compound & symmetry & functional & volume-normalized absorption cross section of a small nanosphere in water (400–700 nm) [μm²/μm³] & volume-normalized absorption cross section of a small nanosphere in water (700–1350 nm) [μm²/μm³] \\
\hline
monoclinic LaY2ScTe4 & P2/m, #10 & r²SCAN+rVV10 & 22 & 20 \\
Ti4AlC2Se & P-6m2 & DFT-r2SCAN & 15 & 5.6 \\
Hf4NiGe4 & C2/m & DFT-r2SCAN & 13 & 5.1 \\
BaCaCuTe3 & Cmcm & r²SCAN+rVV10 & 2.3 & 15 \\
tetragonal Ti2Ru5SiB2 & P4/mbm, #127 & DFT-r2SCAN & 7.7 & 3.8 \\
rhombohedral Mg6In12Sn & R-3m, #166 & DFT-r2SCAN & 5.8 & 1.6 \\
orthorhombic Sc5HfPd6 & Immm, #71 & DFT-r2SCAN & 30 & 6.8 \\
ZrNiBi & F-43m & DFT-r2SCAN & 8.0 & 7.0 \\
tetragonal ordered Sr0.5Ca0.5Bi & P4/mmm, #123 & r²SCAN+rVV10 & 33 & 1.6 \\
tetragonal La2Rh4AlSi3 & P-4m2, #115 & DFT-r2SCAN & 19 & 6.1 \\
tetragonal Ta3Zn & P4/mmm, #123 & DFT-r2SCAN & 13 & 4.0 \\
ErCoGe2 & Cmcm & DFT-r2SCAN & 15 & 8.1 \\
tetragonal Ca2Ag4InSn3 & P-4m2, #115 & DFT-r2SCAN & 22 & 6.2 \\
orthorhombic Y2Zn3Ga & Pmm2, #25 & DFT-r2SCAN & 25 & 6.5 \\
epsilon1-Cu3Ge & Pmmn, #59 & DFT-r2SCAN & 15 & 5.8 \\
hexagonal Y3NiRh2In3 & P-62m, #189 & DFT-r2SCAN & 17 & 6.1 \\
orthorhombic YCoRu & Imma, #74 & DFT-r2SCAN & 13 & 3.5 \\
tetragonal TaNb2Tc3 & P4/mmm, #123 & DFT-r2SCAN & 7.4 & 2.9 \\
CaRhAsF & P4/nmm & DFT-r2SCAN & 13 & 9.6 \\
rhombohedral Sc3Pd4In & R-3m, #166 & DFT-r2SCAN & 25 & 6.8 \\
LaCu2Al4Si & P4/nmm & DFT-r2SCAN & 11 & 5.3 \\
cubic ZrMnCu4 & F-43m, #216 & DFT-r2SCAN & 16 & 5.2 \\
Ca3Pd5Ga2 & P4/mbm & DFT-r2SCAN & 36 & 4.1 \\
Tl4Br3F2 & C2/m & r²SCAN+rVV10 & 6.2 & 11 \\